formula  symmetry  case  method  remark  result
the reaction CH2CHOH* → CH2COH* + H* on Rh(111)  -  -  RPBE//rev-vdW-DF2  -  activation energy from the adsorbed reactant 0.38 eV; apparent activation barrier, referenced to the gas-phase reactant 0.11 eV
tetragonal P42/nmc Hf0.5Zr0.5O2 co-doped with Ga on 6.25% of cation sites and F on 3.12% of anion sites  -  stress-free, one quasi-random Hf15Zr15Ga2O62F2 cell  r2SCAN meta-GGA  not checked against measurements; the tetragonal cell is distorted, and is tetragonal only on average; the cell is held, and may deform if free  one third of the trace of the optical dielectric tensor 4.76
the gas-phase ion-pair formation e⁻ + InMe2(SiMe3) → InMe2⁻ + SiMe3⁺ + e⁻  -  -  ωB97M-V//ωB97X-D3(BJ)  not checked against measurements  Eth (thermochemical, 0 K) 7.53 eV
bilayer of α-In2Se3 (fourfold side down) on α-In2Se3 (fourfold side up) with its upper layer shifted 5/12 of the cell's long diagonal from AcBbA AbBcA stacking  -  at +1% biaxial strain, sites lettered from the bottom, anions in capitals, AcBbA BcCaB is at 1/3  r2SCAN+rVV10  not checked against measurements; a layer's own planes slip at some shifts, so it may keep its form only by symmetry  ΔE_stack vs. AcBbA BcCaB 10.94 meV per unit cell; interlayer separation measured between the facing planes of atoms 3.172 angstrom; ΔV (top vacuum − bottom vacuum) 3.3 mV
adsorbate-free Mo (110) facet  -  C atom (in C2H4; bonded to 2 H and C, and to 3 Mo of the surface) of the adsorbed product of the step Et* → CH2=CH2* + H* (earlier: Et is adsorbed alone), coverage 0.89 per nm²  r2SCAN on r2SCAN+rVV10 geometries  the product may have lower forms  Bader atomic charge q(C) in the electronic ground state -0.52 e; Q_Bader of C (final state, incl. core-hole charge) -1.23 e; Bader electrons gained by the adsorbate upon core-hole creation (overestimates the charge transfer) 0.70
NH2 adsorption complex on O-terminated TiN(111), with the O overlayer continuing the N sublattice at 1 ML and one third of its atoms bonded to H  -  coverage 1.08 per nm², intact  rev-vdW-DF2  an idealized termination; at best metastable, as a reacted form is lower in r2SCAN+rVV10; a bond of the surface opens  shortest bond from adsorbate N to surface Ti 1.90 angstrom
4H-silicon carbide  -  boron–oxygen complex (B_C–O_i), 4H polytype, charge +2, spin 1/2, on the quasi-cubic site of C, about Cs symmetry, nucleus: C with 4 Si at 1.84 to 1.90 Å, 2.81 Å from the atom with the most spin, mean of 2 alike  DD-PBE0 on HSE06 geometries  -  isotropic ¹³C hyperfine coupling constant 8.91 MHz; ¹³C anisotropic hyperfine parameter b (A∥ = a + 2b) 5.21 MHz; N↑ − N↓ in the atom's Voronoi cell 0.046 electrons
beta-silicon nitride  -  carbon–oxygen complex (C_N–O_i), charge -1, on the N site with 3 Si at 1.73 to 1.74 Å, atom: Si with 3 N at 1.72 to 1.74 Å and 1 C at 1.84 Å, 1.8 Å from the defect  r2SCAN ΔSCF  such values missed their lab check; the frozen core may make Si's shifts 10 to 20% too large  ΔBE(Si 2p) vs. defect-free bulk -1.23 eV; initial-state term of ΔEB(Si 2p) (defective minus perfect crystal) -1.09 eV; final-state contribution to the Si 2p core-level shift relative to the perfect crystal -0.14 eV
the reaction Ru(CH3CH)* → Ru* + CH3CH* on Ru(10-15)  -  -  rev-vdW-DF2  this method puts whole depositions too far uphill  ΔE_rxn (species adsorbed separately) 0.14 eV
CH2C* dissociation into CH2* and C* on the Si-terminated Mo3Si(110) surface  -  -  harmonic transition-state theory on RPBE//rev-vdW-DF2  -  log10 of the forward rate coefficient in s⁻¹ at 200 °C -6.0; log10 of the forward rate coefficient in s⁻¹ at 300 °C -2.7; log10 of the forward rate coefficient in s⁻¹ at 400 °C -0.3; base-10 logarithm of the per-site reverse rate constant in s⁻¹ at 300 °C and unit coverages 7.1
Ge(100)-(2×1), with one H on each dimer atom  -  etch step (*Ge)GeF3 + HF(g) → *GeH + GeF4(g) (HF breaking the last Ge-Ge back bond; once the site has reacted with 2 HF), 1.28 nm² cell  transition-state theory on r2SCAN+rVV10  this method missed its lab check on barriers; a lower path may exist  base-10 logarithm of the reaction rate in s⁻¹ per unoccupied site, starting from the gaseous reactant at 1 Torr and 25 °C -22.5; base-10 logarithm of the reaction rate in s⁻¹ per unoccupied site, starting from the gaseous reactant at 1 Torr and 250 °C -11.7; base-10 logarithm of the reaction rate in s⁻¹ per unoccupied site, starting from the gaseous reactant at 1 Torr and 600 °C -5.8; base-10 logarithm of the first-order rate constant in s⁻¹ for reaction of the adsorbed reactant at 25 °C -19.4; base-10 logarithm of the first-order rate constant in s⁻¹ for reaction of the adsorbed reactant at 250 °C -5.8; base-10 logarithm of the first-order rate constant in s⁻¹ for reaction of the adsorbed reactant at 600 °C 1.4
dehydrated a-SiO2 (strained, exposed Si sites, 1.4 free OH nm⁻²)  -  C atom (in C6H15O3Si; bonded to 3 H and C; one of 3 alike) of reacted Si(OEt)4 (split into C6H15O3Si (on O) and C2H5O (on Si)), coverage 0.69 per nm²  r2SCAN+rVV10  one small patch, and a learned potential made the glass; the surface is metastable, as it has a lower form; other products may be lower  bonded C–H distance 1.09 angstrom; C–C bond length 1.51 angstrom; height relative to the topmost heavy atom of the surface before adsorption 1.3 angstrom
amorphous multicomponent oxide with In, Ga and Zn cations in a mole ratio of 4:2:3  -  O atom (bonded to 3 In and 1 Zn; 3.03 Å from the defect) at an O vacancy holding one H (charge +1; as H on metal; the missing O was bonded to 3 In and 1 Zn; nearest metals In at 1.9 Å, Zn at 2.0 Å, In at 2.5 Å, In at 3.1 Å and Zn at 3.5 Å)  LAK on r2SCAN geometries  such values missed their lab check; a learned potential made the glass  oxygen-17 quadrupolar coupling C_Q -3.35 MHz
an isolated pair of neutral K and Re atoms  -  lowest electronic state found, relative to the separate atoms  scalar-relativistic PBE0  not checked against measurements  interatomic potential energy U(r) at r = 0.3 Å 8177.4 eV; interatomic potential energy U(r) at r = 0.35 Å 5466.4 eV; interatomic potential energy U(r) at r = 0.4 Å 3764.2 eV; interatomic potential energy U(r) at r = 0.45 Å 2641.6 eV; interatomic potential energy U(r) at r = 0.5 Å 1897.6 eV; interatomic potential energy U(r) at r = 0.6 Å 1049.8 eV
twin boundary on (30-31) in WC-type MoP  -  -  RPBE  not checked against measurements  specific grain boundary energy 1.325 J/m2
amorphous form of Ga2O3  -  Ga atom (bonded to 4 O; 2.93 Å from the defect) at an O vacancy holding one H (charge +1; as H on metal; the missing O was bonded to 3 Ga; nearest metals Ga at 1.7 Å, Ga at 2.0 Å, Ga at 2.0 Å, Ga at 2.9 Å and Ga at 3.1 Å)  r2SCAN meta-GGA  such values missed their lab check; a learned potential made the glass  ⁷¹Ga NMR quadrupolar coupling parameter C_Q 26.5 MHz; quadrupolar asymmetry parameter ηQ 0.67
amorphous WO3 with 4.1 OH/nm² (model of the native oxide on W)  -  reaction O-H* + Ru(EtCp)2 → O-Ru(EtCp)* + EtCpH (Ru(EtCp)2 = bis(ethylcyclopentadienyl)ruthenium) at a full inhibitor layer of butylphosphonic acid (bound by BuPO3H2 + OH* → PC4H10O3* + H2O; 1.4 per nm²), less one molecule per cell,, 1.46 nm² cell, gas at 10 Pa  transition-state theory on r2SCAN+rVV10  not checked against measurements; from a constrained structure, not a true saddle; one patch of a glass that a learned potential made; the separated products may be too high; with estimated vibrations  lg(r_net / s⁻¹) per site, competing pathways excluded, T = 150 °C -2.8; lg(r_net / s⁻¹) per site, competing pathways excluded, T = 250 °C -0.7; lg(r_net / s⁻¹) per site, competing pathways excluded, T = 350 °C -0.2
SiHMe3 adsorbed on amorphous InGaZnO4 with 6.9 OH per nm²  -  coverage 0.86 per nm², intact  ωB97M-V//r2SCAN+rVV10  not checked against measurements; one small patch, and a learned potential made the glass; the surface is metastable, as it has a lower form  adsorption energy, negative when adsorption is favourable -0.61 eV
(100) surface of silicon, initially bare with p(2×2) buckled dimers, after addition of 10.2 chlorine atoms per square nanometer  -  one impact of a neutral 25 eV Ar atom, incident along the normal, aimed at a point 0.1 Å from the highest Si atom, on a line that passes 1.85 Å from Cl 1.0 Å above the top and 0.10 Å from Si at the top, slab at 0 K, at the moment of the greatest force on the projectile  r2SCAN+rVV10 on r2SCAN geometries  not checked against measurements; one trajectory, not a mean  potential energy referenced to the undisturbed surface and a distant projectile 15.19 eV
the reaction CoH* → Co* + H* on Co/Si-terminated CoSi(100)  -  -  harmonic transition-state theory on optB88-vdW//rev-vdW-DF2  the same calculation in rev-vdW-DF2 missed its lab check on barriers  log10 of the forward rate coefficient in s⁻¹ at 200 °C 8.7; log10 of the forward rate coefficient in s⁻¹ at 300 °C 9.5; log10 of the forward rate coefficient in s⁻¹ at 400 °C 10.1
amorphous multicomponent oxide with In, Ga and Zn cations in a mole ratio of 5:1:3  -  Zn atom (bonded to 4 O at 1.90 to 2.06 Å), defect-free, quenched sample 3  r2SCAN meta-GGA  such values missed their lab check; a learned potential made the glass  C_Q (e²qQ/h) of ⁶⁷Zn 27.4 MHz; quadrupolar asymmetry parameter ηQ 0.87
clean GaAs(001)-c(4×4)β  -  reaction H2(g) → H* + H* (dissociative adsorption) at the two atoms of one dimer (bare As and bare As), the dimer is the middle one of its block, 1.28 nm² cell  HSE06-D3(BJ)//r2SCAN+rVV10  r2SCAN+rVV10 missed its lab check on barriers  activation barrier from the adsorbed state 2.18 eV; ETS − E(separated reactants) 2.12 eV; overall kinetic barrier (largest cumulative energy climb between any state and a later one) 2.18 eV
uncharged aqueous species [Co(CH2N5)2(H2O)4]  -  octahedral, quartet, ligand bound by 2 ring N; ligand, in any protonation state: 5-aminotetrazolate  ωB97M-V/SMD//B3LYP-D4 with no outer waters  -  energy of the highest occupied molecular orbital -8.862 eV; LUMO eigenvalue (state may have diffuse character) 0.679 eV; Gibbs energy of solvation in a continuum solvent -180.5 kJ mol⁻¹; dipole moment 8.63 D
In4AsP3  P-43m  Cl on P's site, an ordered alloy  r2SCAN+rVV10 with HSE06 band edges  -  charge-state transition level (2+/0) referenced to the VBM 0.98 eV; charge-state transition level (2+/0) under the CBM 0.17 eV